Calculated properties

crystal & space group & system & functional & remark & result & experimental value \\
\hline
MnCoSn2 & #225 & - & PBEsol & not the ground state & total magnetic moment per atom 0.68 μ_B/atom & - \\
YScSi2O7 & #5 & (010) in-plane biaxial strain of +3%, no out-of-plane cell relaxation & PBE0 & - & calculated direct band gap 7.357 eV & - \\
zinc blende nickel oxide & #216 & - & rSCAN & - & total magnetic moment per atom 1.00 μ_B/atom & - \\
HfVSe4 & #164 & +2% isotropic strain within the (0001) plane & PBE+D3(BJ) & - & total magnetic moment per atom 0.18 μ_B/atom & - \\
hcp Al & P63/mmc & started as hcp & LDA & - & mass per unit volume 2.806 g/cm³; average nearest-neighbor distance ⟨dNN⟩ 2.819 Å; cell parameter a 2.819 Å; lattice constant c 4.640 Å; shortest Al–X distance (X any atom) 2.819 Å & Al (fcc, Fm-3m): density = 2.71 g/cm³ (293 K) \\
MnFe3Ni3Co & #25 & - & MACE-MPA-0 (machine-learned potential) & - & cell volume per atom 11.6 Å³ per atom & - \\
NaDyPd6O8 & #200 & - & SevenNet-l3i5 (machine-learned potential) & - & ΔEf -1.09 eV/atom & - \\
CoPtNi & #44 & - & PBE & - & total magnetic moment per atom 0.97 μ_B/atom & - \\
La2ScAlO6 & #123 & - & PBE & doubtful & reciprocal of the direction-averaged inverse hole effective mass 0.772 m_e & - \\
beta-Si3N4 & P63/m & +2.25% biaxial strain in the (0001) plane, other dimensions held & PBEsol & - & average nearest-neighbor distance ⟨dNN⟩ 1.760 Å; min. Si–1NN distance 1.759 Å; longest Si bond length in the first coordination shell 1.773 Å & - \\
BaCaSn2O6 & P4/mmm & - & LDA & - & cell parameter a 4.039 Å; lattice constant c 8.068 Å; mass per unit volume 6.445 g/cm³; average nearest-neighbor distance ⟨dNN⟩ 2.173 Å; min. O–1NN distance 1.982 Å; longest O bond length in the first coordination shell 2.052 Å & - \\
FeCoPtNi & #47 & [001] axis strained by +1.6%, remaining dimensions unchanged & PBE & doubtful & avg. Fermi velocity vF 3.525 10⁵ m/s & - \\